* ZnCl* on Ir(111): rev-vdW-DF2 minimum bond length from adsorbed-species zinc to surface iridium 2.62 Å, Zn–Cl bond length in the adsorbate 2.11 Å